DFT results

formula & case & functional & remark & result \\
\hline
Pca2_1 Hf$_{0.5}$Zr$_{0.5}$O$_2$ (010) slab in vacuum (6 cation layers) & spontaneous polarization along c, Hf/Zr/Hf/Zr plane sequence, top and bottom surfaces each with 4 H$_2$O added per 27 Å² & HSE06 on r2SCAN+rVV10 geometries & the same calculation in r2SCAN+rVV10 missed its lab check; the bare film is only metastable & integral adsorption energy per H$_2$O, starting from the uncovered film (negative for exothermic uptake) -1.036 eV \\
Pca2_1 HfO$_2$ (101) slab in vacuum (8 cation layers) & polar axis c, 1 × (3 O replaced by 2 N) per face per 36 Å² cell, faces labeled by the as-cut polarization & r2SCAN+rVV10 & not checked against measurements; the film left that phase as it relaxed, and what it became depends on the search; the bare film is only metastable & ΔE per 3 O → 2 N substitution (vs. bare film, NH$_3$ in, H$_2$O out, negative if favorable) 4.057 eV \\